Computed values

amorphous In-Ga-Zn oxide (In:Ga:Zn = 10:1:1), O atom (neighbours In at 2.03 Å (which has 4 O), In at 2.15 Å (5 O), In at 2.36 Å (6 O); 1.37 Å from the defect) at an O vacancy (charge +2; the missing O was bonded to 3 In; nearest metals In at 2.1 Å, In at 2.3 Å, In at 2.5 Å, In at 2.9 Å and In at 3.4 Å) by LAK ΔSCF on r2SCAN geometries (remark: not checked against measurements; a learned potential made the glass; without the cell's charged background, about 0.2 eV higher per unit of positive charge) -> O 1s core-level shift (CLS) from the mean O binding energy in the pristine film 0.32 eV
low-density amorphous InGaZnO4 (4.75 g/cm³), O atom (of a hydroxyl; neighbours Zn at 1.91 Å (which has 3 O), Ga at 1.95 Å (4 O); H at 0.972 Å; 0.97 Å from the defect) at interstitial H (charge +1; as a hydroxyl; nearest metals Zn at 2.4 Å, Ga at 2.5 Å, Zn at 2.7 Å, Zn at 3.3 Å and Zn at 3.3 Å) by LAK ΔSCF on r2SCAN geometries (remark: a learned potential made the glass; includes a lasting rearrangement of the glass; without the cell's charged background, about 0.2 eV higher per unit of positive charge) -> O 1s core-level shift (CLS) from the mean O binding energy in the pristine film 2.24 eV
surface of dried amorphous SiO2, with exposed Si atoms under strain and 1.4 free OH per square nanometre, O atom (bonded to C, and to Si of the surface) of intact adsorbed CF3COOH, coverage 0.69 per nm² by PBEsol ΔSCF on r2SCAN+rVV10 geometries (remark: not checked against measurements; one small patch, and a learned potential made the glass; the surface is metastable, as it has a lower form; at best metastable, as a reacted form is lower) -> ΔE_B(O 1s) relative to C-bonded O in CF3COOH gas 0.95 eV
a-Al2O3 between two W(110) contacts (6.2 extra O/nm²), O atom (bonded to 2 Al at 1.84 to 1.85 Å and 1 W at 2.17 Å; 3.1 Å from the defect's centre; 2.2 Å into the amorphous Al2O3 from the electrode's outer plane) at Al on W's site (in the electrode's outer plane) in a stack by PBEsol ΔSCF on r2SCAN geometries (remark: atoms' shifts narrowly missed their lab check; one small model of the interface; the stack has a lower, rebuilt form; includes a wider rearrangement of the stack; the shift's zero is unsure by a few tenths of an eV) -> ΔE_B(O 1s) relative to the mean E_B 3 to 5.5 Å from the metal in amorphous Al2O3 without the defect -1.36 eV, O 1s core-level shift in the initial-state approximation, referenced to the average over sites 3–5.5 Å from the metal in defect-free a-Al2O3 -0.31 eV, final-state contribution to the O 1s core-level shift relative to the average line 3 to 5.5 Å from the metal in defect-free amorphous Al2O3 -1.05 eV
Al2O3 layer on the 4H-SiC(0001) surface, O atom (bonded to 2 Al at 1.74 to 1.79 Å with an angle of 114°; 3.1 Å into the amorphous Al2O3 from the interface at the Si face (0001) of 4H-SiC) in a stack by HSE06 ΔSCF (remark: atoms' shifts narrowly missed their lab check; one small model of the interface) -> O 1s binding energy shift relative to the average inside the amorphous Al2O3 -1.40 eV
amorphous In-Ga-Zn oxide (In:Ga:Zn = 4:1:1), O atom (neighbours In at 2.06 Å (which has 5 O), In at 2.09 Å (5 O), In at 2.11 Å (5 O)), defect-free, quenched sample 1 by r2SCAN ΔSCF (remark: not checked against measurements; a learned potential made the glass) -> O 1s core-level shift (CLS) from the mean O binding energy in the pristine film -0.48 eV
monoclinic HfO2 [P21/c], interstitial Ni, charge 0, atom: O with 1 Ni at 1.87 Å and 3 Hf at 2.09 to 2.21 Å, 1.9 Å from the defect by PBEsol ΔSCF on r2SCAN geometries (remark: such values missed their lab check) -> O 1s binding energy shift with respect to the corresponding site in the pristine bulk 0.78 eV, O 1s core-level shift with respect to the site-averaged pristine bulk value 0.54 eV
SiO2 on Si(001) under 1.5% biaxial compression, O atom (bonded to 2 Si at 1.61 to 1.63 Å with an angle of 166°; 1.6 Å from the defect's centre; 0.4 Å into the amorphous SiO2 from the interface) at a Si dangling bond (backed by two Si and one O) (charge 0; spin moment 1 μB; 0.8 Å into the Si from the interface) in a stack by r2SCAN ΔSCF on HSE06 geometries (remark: atoms' shifts narrowly missed their lab check; one small model of the interface; the mean of any spin-split line) -> ΔE_B(O 1s) referenced to the average line position inside the a-SiO2 layer without the defect -1.02 eV
m-HfO2(001) between two Ti3AlC(001) contacts, added O atom (bonded to 2 Hf at 2.04 to 2.09 Å and 1 Ti at 2.41 Å; 2.1 Å into the monoclinic HfO2(001) from the electrode's outer plane) at interstitial O (2.1 Å into the monoclinic HfO2(001) from the electrode's outer plane) in a stack by r2SCAN ΔSCF (remark: atoms' shifts narrowly missed their lab check; one small model of the interface; includes a wider rearrangement of the stack; the stack's own moments are left out; the shift's zero is unsure by a few tenths of an eV) -> ΔBE(O 1s) vs. the defect-free m-HfO2(001) mean at 3–5.5 Å from the metal -1.27 eV
amorphous In-Ga-O with In:Ga = 1:1, O atom (neighbours Ga at 1.84 Å (which has 4 O), Ga at 1.92 Å (4 O), In at 2.25 Å (6 O); 2.44 Å from the defect) at interstitial H (charge -1; as H on metal; nearest metals Ga at 1.6 Å, Ga at 2.5 Å, Ga at 2.5 Å, In at 2.9 Å and Ga at 3.2 Å) by r2SCAN ΔSCF (remark: not checked against measurements; a learned potential made the glass; usually not the lowest form at this charge; without the cell's charged background, about 0.2 eV higher per unit of positive charge) -> O 1s core-level shift (CLS) from the mean O binding energy in the pristine film 0.33 eV
p(2×2) asymmetric-dimer reconstruction of clean Si(100), O atom (bonded to N, and to Si of the surface) of intact adsorbed Co(CO)3(NO), coverage 0.85 per nm² by r2SCAN ΔSCF on r2SCAN+rVV10 geometries (remark: not checked against measurements; less sure, as electrons probably drifted into a level that the hole pulls down) -> ΔE_B(O 1s) relative to N-bonded O in Co(CO)3(NO) gas -3.88 eV, final-state effect on the O 1s core-electron binding energy shift from O bonded to N in gaseous Co(CO)3(NO) -1.82 eV
amorphous In-Ga-Zn oxide (In:Ga:Zn = 1:1:4), O atom (neighbours Ga at 1.87 Å (which has 4 O), Zn at 2.04 Å (4 O), In at 2.18 Å (5 O), Zn at 2.23 Å (5 O)), defect-free, quenched sample 3 by HSE06 ΔSCF on r2SCAN geometries (remark: not checked against measurements; a learned potential made the glass) -> O 1s core-level shift (CLS) from the mean O binding energy in the pristine film 0.10 eV
amorphous Si3N4 with 4.3 NH2 and 4.3 NH per nm², O atom (bonded to O, and to Si of the surface) of intact adsorbed O3, coverage 0.86 per nm² by HSE06 ΔSCF on r2SCAN+rVV10 geometries (remark: not checked against measurements; one small patch, and a learned potential made the glass; the surface is metastable, as it has a lower form; at best metastable, as a reacted form is lower; less sure, as electrons probably drifted into a level that the hole pulls down) -> chemical shift ΔE_b of the oxygen 1s binding energy relative to oxygen bonded to oxygen in O3 vapour -5.12 eV
Mo(110)-(2×1) with 0.5 ML of O in threefold hollow sites, O atom (in C5MoO5; bonded to C, and to Mo of the surface; O-C 1.25 Å, O-surface Mo 2.17 Å) of reacted Mo(CO)6 (split into C5MoO5 (on Mo and O) and CO (on Mo)), coverage 0.89 per nm² by PBEsol ΔSCF on r2SCAN+rVV10 geometries (remark: not checked against measurements; other products may be lower) -> core-level shift (CLS) of O 1s, after addition of the surface's pre-adsorption work function, with respect to O bound to C in the free hexacarbonylmolybdenum(0) molecule -3.55 eV
amorphous In-Zn-O with In:Zn = 5:1, O atom (neighbours In at 2.09 Å (which has 4 O), In at 2.13 Å (4 O), In at 2.26 Å (6 O), In at 2.34 Å (6 O); 2.61 Å from the defect) at an O vacancy (charge +2; the missing O was bonded to 3 In and 1 Zn; nearest metals Zn at 2.5 Å, In at 2.6 Å, In at 2.7 Å, In at 2.7 Å and In at 3.0 Å) by LAK ΔSCF on r2SCAN geometries (remark: not checked against measurements; a learned potential made the glass; without the cell's charged background, about 0.2 eV higher per unit of positive charge) -> O 1s core-level shift (CLS) from the mean O binding energy in the pristine film 0.82 eV
hydroxylated α-Al2O3(0001), with 15.3 bridging OH per nm², O atom (bonded to O of the surface; accepting 2 H bonds from O) of adsorbed atomic O, coverage 0.73 per nm² by HSE06 ΔSCF on r2SCAN+rVV10 geometries (remark: not checked against measurements; less sure, as electrons probably drifted into a level that the hole pulls down) -> O 1s binding energy shift relative to O bonded to 2 H in gas-phase H2O -4.61 eV
a-ZrO2 on a-Al2O3, O atom (bonded to 4 Al at 1.79 to 2.06 Å; 4.5 Å from the defect's centre; 4.1 Å into the amorphous Al2O3 from the interface) at an O vacancy (charge 0; 3.1 Å into the amorphous Al2O3 from the interface) in a stack by PBEsol ΔSCF on HSE06 geometries (remark: atoms' shifts narrowly missed their lab check; one small model of the interface; includes a wider rearrangement of the stack; includes this model's interface dipole) -> ΔE_B(O 1s) referenced to the average line position inside the a-ZrO2 layer without the defect 1.93 eV, initial-state O 1s CLS vs. the mean line of the defect-free a-ZrO2 interior 0.86 eV, O 1s final-state shift, referenced to the mean peak position in the interior of the pristine amorphous ZrO2 1.07 eV
wurtzite aluminium nitride, O_N-Ge_Al, charge 0, atom: O with 3 Al at 1.79 to 1.81 Å, part of the defect by r2SCAN ΔSCF (remark: such values missed their lab check) -> ΔE_B(O 1s) relative to O_N (q = +1) -2.57 eV, initial-state O 1s binding-energy shift with respect to the O_N defect with charge +1 -2.68 eV, final-state contribution to the O 1s core-level shift relative to O on the N site in charge state +1 0.11 eV
amorphous InGaZnO_x (In/Ga/Zn molar ratio 1/3/6), O atom (neighbours Ga at 1.82 Å (which has 4 O), Zn at 1.87 Å (4 O), Zn at 1.90 Å (4 O); 2.68 Å from the defect) at interstitial H (charge -1; as H on metal; nearest metals Zn at 1.6 Å, Zn at 1.6 Å, In at 2.7 Å, Zn at 3.1 Å and Zn at 3.2 Å) by r2SCAN ΔSCF (remark: not checked against measurements; a learned potential made the glass; usually not the lowest form at this charge; includes a lasting rearrangement of the glass; without the cell's charged background, about 0.2 eV higher per unit of positive charge) -> O 1s core-level shift (CLS) from the mean O binding energy in the pristine film -0.58 eV
o-phase Hf0.5Zr0.5O2(100) on an amorphous SiO2 layer, O atom (bonded to 1 Si at 1.60 Å and 1 Zr at 2.04 Å with an angle of 103°; 0.9 Å into the amorphous SiO2 from the interface) in a stack by r2SCAN ΔSCF on HSE06 geometries (remark: atoms' shifts narrowly missed their lab check; one small model of the interface; the alloy is an ordered stand-in; includes this model's interface dipole) -> ΔBE(O 1s) vs. the o-Hf0.5Zr0.5O2 interior mean -0.39 eV
amorphous In-Ga-Zn oxide (In:Ga:Zn = 2:1:1), O atom (neighbours Ga at 1.85 Å (which has 4 O), Zn at 1.95 Å (4 O), Zn at 2.05 Å (5 O), Zn at 2.07 Å (4 O); 2.57 Å from the defect) at interstitial H (charge -1; as H on metal; nearest metals Zn at 1.7 Å, Zn at 1.8 Å, In at 2.1 Å, In at 3.1 Å and In at 3.3 Å) by LAK ΔSCF on r2SCAN geometries (remark: not checked against measurements; a learned potential made the glass; usually not the lowest form at this charge; without the cell's charged background, about 0.2 eV higher per unit of positive charge) -> O 1s core-level shift (CLS) from the mean O binding energy in the pristine film 0.24 eV
amorphous HfO2 on amorphous InGaZnO4, O atom (bonded to 1 H at 0.97 Å, 1 Zn at 2.03 Å and 2 In at 2.12 to 2.33 Å; bonded to the added H; 5.4 Å into the amorphous InGaZnO4 from the interface) at Al on Ga's site with added H (charge +1; 6.1 Å into the amorphous InGaZnO4 from the interface) in a stack by HSE06 ΔSCF (remark: atoms' shifts narrowly missed their lab check; one small model of the interface) -> O 1s core-level shift relative to the same atom in the defect-free structure 2.67 eV
bixbyite indium sesquioxide [Ia-3, #206], P_In, charge +2, on the In site with 6 O at 2.13 to 2.23 Å, atom: O with 1 P at 1.56 Å, 1.6 Å from the defect by PBEsol ΔSCF on r2SCAN geometries (remark: such values missed their lab check) -> O 1s core-level shift (CLS) referenced to the ideal bulk crystal 1.65 eV
uncovered (111) face of rhodium, O atom (bonded to 2 O, and to Rh of the surface) of intact adsorbed O3, coverage 1.01 per nm² by r2SCAN ΔSCF on r2SCAN+rVV10 geometries (remark: not checked against measurements; at best metastable, as a reacted form is lower) -> core-level O 1s binding-energy shift (relative to O bonded to 2 O in gaseous O3, after adding the adsorbate-free surface's work function) -9.20 eV, initial-state part of the O 1s shift (relative to O bonded to 2 O in gaseous O3, after adding the adsorbate-free surface's work function) -3.74 eV, final-state (screening) part of the O 1s shift (relative to O bonded to 2 O in gaseous O3, after adding the adsorbate-free surface's work function) -5.46 eV
bare (110) face of RuAl, O atom (bonded to C; one of 2 alike) of intact adsorbed Cr(CO)6, coverage 1.00 per nm² by PBEsol ΔSCF on r2SCAN+rVV10 geometries (remark: not checked against measurements; at best metastable, as a reacted form is lower; a charge-transfer final state, so the main line may lie higher) -> ΔBE(O 1s) vs. O bonded to C in Cr(CO)6(g) (adsorbate-free surface work function Φ added) -3.03 eV
amorphous In-Ga-Zn oxide (In:Ga:Zn = 2:1:2), O atom (neighbours Ga at 1.96 Å (which has 4 O), Ga at 1.97 Å (5 O), In at 2.43 Å (6 O), In at 2.44 Å (7 O); 2.55 Å from the defect) at interstitial H (charge -1; as H on metal; nearest metals Ga at 1.7 Å, In at 1.9 Å, In at 3.0 Å, Ga at 3.0 Å and In at 3.2 Å) by HSE06 ΔSCF on r2SCAN geometries (remark: not checked against measurements; a learned potential made the glass; usually not the lowest form at this charge; without the cell's charged background, about 0.2 eV higher per unit of positive charge) -> O 1s core-level shift (CLS) from the mean O binding energy in the pristine film -0.76 eV
amorphous InGaZnO_x (In/Ga/Zn molar ratio 5/1/3), O atom (neighbours In at 2.06 Å (which has 6 O), In at 2.08 Å (5 O), In at 2.09 Å (5 O), In at 2.46 Å (6 O); 3.97 Å from the defect) at interstitial H (charge -1; as H on metal; nearest metals In at 1.8 Å, In at 2.1 Å, Zn at 2.3 Å, In at 3.2 Å and In at 3.3 Å) by LAK ΔSCF on r2SCAN geometries (remark: not checked against measurements; a learned potential made the glass; usually not the lowest form at this charge; includes a lasting rearrangement of the glass; without the cell's charged background, about 0.2 eV higher per unit of positive charge) -> O 1s core-level shift (CLS) from the mean O binding energy in the pristine film -0.22 eV
a-HfO2 on a-InGaZn4O7, mean line of the regular O atoms inside the amorphous HfO2 in a stack by HSE06 ΔSCF (remark: one small model of the interface; includes this model's interface dipole) -> O 1s binding energy shift relative to the average inside the amorphous InGaZn4O7 -0.56 eV
amorphous In-Zn oxide (In:Zn = 1:3), O atom (neighbours Zn at 2.00 Å (which has 5 O), In at 2.03 Å (5 O), In at 2.05 Å (4 O); 2.31 Å from the defect) at an O vacancy (charge +2; the missing O was bonded to 2 In and 2 Zn; nearest metals In at 2.1 Å, Zn at 2.6 Å, Zn at 2.6 Å, In at 2.7 Å and Zn at 3.2 Å) by r2SCAN ΔSCF (remark: not checked against measurements; a learned potential made the glass; includes a lasting rearrangement of the glass; without the cell's charged background, about 0.2 eV higher per unit of positive charge) -> O 1s core-level shift (CLS) from the mean O binding energy in the pristine film 0.40 eV
amorphous InGaZnO_x (In/Ga/Zn molar ratio 1/1/2), hydroxyl's O at an O vacancy holding two H (charge +2) by r2SCAN ΔSCF (remark: a learned potential made the glass; without the cell's charged background, about 0.2 eV higher per unit of positive charge; some sites include a lasting rearrangement of the glass) -> O 1s core-level shift (CLS) averaged over 5 sites and referenced to the mean O binding energy in the defect-free film 1.69 eV, O 1s chemical shift with respect to the average O 1s binding energy in the defect-free film, lowest of 5 sites 1.29 eV, O 1s chemical shift with respect to the average O 1s binding energy in the defect-free film, highest of 5 sites 1.98 eV
a-HfO2 on a-SiO2, O atom (bonded to 2 Si at 1.63 to 1.64 Å with an angle of 132°; 6.9 Å from the defect's centre; 6.0 Å into the amorphous SiO2 from the interface) at interstitial H (charge -1; 3.0 Å into the amorphous SiO2 from the interface) in a stack by HSE06 ΔSCF (remark: atoms' shifts narrowly missed their lab check; one small model of the interface; includes a wider rearrangement of the stack) -> O 1s core-level shift relative to the same atom in the defect-free structure -0.04 eV
bare Cu(111), O atom (bonded to O, and to 2 Cu of the surface; one of 2 alike) of intact adsorbed O3, coverage 1.14 per nm² by r2SCAN ΔSCF on r2SCAN+rVV10 geometries (remark: not checked against measurements; at best metastable, as a reacted form is lower) -> O 1s core-level shift vs. O-bonded O in gaseous O3 (adsorbate-free surface work function added to the binding energy) -6.18 eV, initial-state O 1s CLS vs O bonded to O in O3(g), with the adsorbate-free surface work function Φ added -1.58 eV, final-state contribution ΔE_final to the O 1s BE shift from O bonded to a neighboring O in gaseous O3 (vacuum-referenced by adding the adsorbate-free surface's work function) -4.60 eV